DFT results

At the r²SCAN level, KPd2Ge2 (potassium palladium germanide) (I4/mmm) shows a volume of 20.5 Å³/atom.